BaRh3Ge2 (P6/mmm), Al substituting for Ge, 1 in 12 by r²SCAN+SOC -> mean density of states in a window of roughly ±0.4 eV centred on E_F 0.363 states/eV per atom
Ag14 Au1 Bi1 (Amm2, No. 38), neutral Bi-on-Ag antisite (site 5 of 7), 32-atom cell by BLYP -> mean density of states in a window of roughly ±0.4 eV centred on E_F 0.264 states/eV per atom
Cu2NiAsS4 (I-42m) by optB88-vdW -> mean density of states in a window of roughly ±0.4 eV centred on E_F 0.563 states/eV per atom
Hf1 N4 Nb1 Ti2 (P4mm, No. 99) by r²SCAN+SOC -> mean density of states in a window of roughly ±0.4 eV centred on E_F 0.402 states/eV per atom
S4 Se4 Ta1 W3 (Pm, No. 6), Bi-on-W substitution (site 3 of 3), 1 in 6 by rVV10 -> mean density of states in a window of roughly ±0.4 eV centred on E_F 0.447 states/eV per atom
Hf2TiNbSi8 (Pm), neutral Si vacancy (site 4 of 8), 24-atom cell by OFR2 -> mean density of states in a window of roughly ±0.4 eV centred on E_F 0.305 states/eV per atom
Au12InSi (R-3) by PBEsol+SOC -> mean density of states in a window of roughly ±0.4 eV centred on E_F 0.287 states/eV per atom, ΔE_mix vs. R-3 Au6Si and R-3 Au6In -18.35 meV/atom
AgAl (Fd-3m), Zn substituting for Al, 1 in 16 by GGA-PBEsol -> mean density of states in a window of roughly ±0.4 eV centred on E_F 0.352 states/eV per atom
Ca1 Fe4 Sb12 (Im-3, No. 204) by TM -> mean density of states in a window of roughly ±0.4 eV centred on E_F 0.584 states/eV per atom, near-E_F spin polarization -57.67 %, maximum spin magnetic moment on a single atom 0.605 μB
delafossite PdCoO2, Be-on-Co substitution, 1 in 7 by WC -> mean density of states in a window of roughly ±0.4 eV centred on E_F 0.528 states/eV per atom
Hf1 Se6 Ta1 Zr1 (P3m1, No. 156), Bi-on-Ta substitution, 1 in 4 by rev-vdW-DF2 -> mean density of states in a window of roughly ±0.4 eV centred on E_F 0.218 states/eV per atom
WGe2 (tungsten digermanide) (I4/mmm, No. 139), Ni-on-Ge substitution, 25% Ni by HISS -> mean density of states in a window of roughly ±0.4 eV centred on E_F 0.604 states/eV per atom
Cu1 In4 Mg1 (I4/mcm, No. 140) by DFT-LDA -> mean density of states in a window of roughly ±0.4 eV centred on E_F 0.314 states/eV per atom
C1 Hf1 Ru1 W1 (P-6m2, No. 187), neutral C-site vacancy, 32-atom cell by GGA-PBEsol -> mean density of states in a window of roughly ±0.4 eV centred on E_F 0.597 states/eV per atom
TaSi2 (tantalum disilicide) (P3112, No. 151) by vdW-DF-cx -> mean density of states in a window of roughly ±0.4 eV centred on E_F 0.300 states/eV per atom
Y2Pt4Ge3Si (P-4m2), neutral H interstitial, 30-atom cell by optB88-vdW -> mean density of states in a window of roughly ±0.4 eV centred on E_F 0.389 states/eV per atom